Within r²SCAN, the O-Sc pair (O_C–Sc_Si) in 4H-carborundum (4H structure, net charge -1, Cs-symmetric geometry) is found to have a mean distance from O to 2 Si neighbours (for the defect's O) of 1.675 Å and a net spin moment of 0 μB.